Simulation summary

DFT-HSE06 run on Rb₂CuAuI₄Br₂ [Fmmm] (remark: doubtful: the cell and its end members may not have kept one structure) finished: excess enthalpy over a mechanical mixture of I4/mmm Rb₂CuAuI₆ and I4/mmm Rb₂CuAuBr₆ = 12.42 meV per atom